## ordered Hg0.25Cd0.75Te (102) surface in I-42m
r2SCAN+rVV10 results
surface energy γ: 0.34 J m⁻²

## Ga5Sb3SnTe (232) surface in P1
r2SCAN+rVV10 results
surface energy γ: 0.68 J m⁻²

## HgO16Se16Zn31 (30-1) surface in C2
r²SCAN results
surface energy γ: 0.61 J m⁻²

## Mn15Ni16Ti (100) surface in Fm-3m
r²SCAN results
surface energy γ: 2.15 J m⁻²

## CaInLa (10-12) surface in P63/mmc
r²SCAN results
surface energy γ: 0.90 J m⁻²

## LuO3V (140) surface in Pnma
r2SCAN+U results
surface energy γ: 1.75 J m⁻²

## Bi2Cs3Tl (031) surface in Ibam
r2SCAN+rVV10 results
surface energy γ: 0.27 J m⁻²

## Ni5RuSc6 (100) surface in Cmmm, no spin
r²SCAN results
surface energy γ: 1.55 J m⁻²

## magnesium telluride (110) surface in Fm-3m
r²SCAN results
surface energy γ: 0.40 J m⁻²

## palladium diphosphide (111) surface in C2/c
r²SCAN results
surface energy γ: 1.31 J m⁻²

## Nb5S20V3 (10-1) surface in Cm
r2SCAN+rVV10 results
surface energy γ: 0.34 J m⁻²

## USbAs in P4/nmm, (110) surface
r2SCAN+rVV10 results
surface energy γ: 1.02 J m⁻²

## NiO6PbSr3 (11-23) surface in R-3c
r²SCAN results
surface energy γ: 0.84 J m⁻²

## rhombohedral iron(III) fluoride (01-12) surface
r2SCAN+U results
surface energy γ: 0.72 J m⁻²

## Al2TiV (102) surface in P4/mmm
r²SCAN results
surface energy γ: 1.70 J m⁻²

## YZr4Ru5 in R-3m, (10-14) surface
r²SCAN results
surface energy γ: 2.28 J m⁻²